Q: What does r2SCAN+rVV10 give for the (110) MnFeNi surface [I4mm, no. 107] (6.9 Å slab)?
A: The electronic density of states near the Fermi level (within about 0.2 eV) is 0.744 states/eV per atom, the spin polarization near the Fermi level is -44.13 % and the largest local spin magnetic moment μ_spin is 3.928 μ_B.

Q: What does GGA-PBEsol give for Fe2PtNi [Pmmm, no. 47]?
A: The electronic density of states near the Fermi level (within about 0.2 eV) is 0.631 states/eV per atom, the mean magnitude of the group velocity on the Fermi surface is 4.088 10⁵ m/s, the spin polarization near the Fermi level is -41.41 %, the VRH shear modulus G is 100.4 GPa, the E_VRH is 262.1 GPa and the largest local spin magnetic moment μ_spin is 2.688 μ_B.